DFT results

compound & case & theory & remark & initial-state Ga 1s binding-energy shift (relative to its element's mean in the defect-free film) [eV] & initial-state Ga 1s binding-energy shift (relative to the same atom without the defect) [eV] \\
\hline
a-InGaZnO₄ & Ga atom (bonded to 4 O; 4.00 Å from the defect) at an O vacancy (charge +2; the missing O was bonded to 3 In and 1 Zn; nearest metals Zn at 1.7 Å, In at 2.2 Å, In at 2.3 Å, Ga at 3.1 Å and Ga at 3.3 Å) & r2SCAN & not checked against measurements; a learned potential made the glass; includes a lasting rearrangement of the glass; without the cell's charged background, about 0.2 eV higher per unit of positive charge; with the core hole its sign may differ & -0.03 & 0.26 \\